DFT results

According to PET-OMat-S (machine-learned potential), rhombohedral CdSiN2 [R3m] (in the ZnSiN2 lattice) has a lowest zone-centre optic mode frequency (negative when imaginary) of 44.68 cm⁻¹. According to PBE, a free-standing 2D crystal of ScSbSeTe2 has a lowest zone-centre optic mode frequency (negative when imaginary) of 36.25 cm⁻¹. According to PBE+D3, a free-standing 2D crystal of CdF2 has a lowest zone-centre optic mode frequency (negative when imaginary) of 232.6 cm⁻¹. According to LDA, tetragonal TiSnS4 [I-4] (-1.5% uniaxial deformation along [001]) has a lowest zone-centre optic mode frequency (negative when imaginary) of 76.25 cm⁻¹.